gallium arsenide (GaAs), selenium dopant on an arsenic site paired with a magnesium dopant on a gallium site, charge 0, atom: As with 3 Ga at 2.42 to 2.43 Å and 1 Mg at 2.53 Å, 2.5 Å from the defect by PBEsol ΔSCF on r2SCAN geometries (remark: such values missed their lab check; one k-point can split like atoms by about 0.3 eV) -> As 3d binding energy shift with respect to the pristine bulk -0.39 eV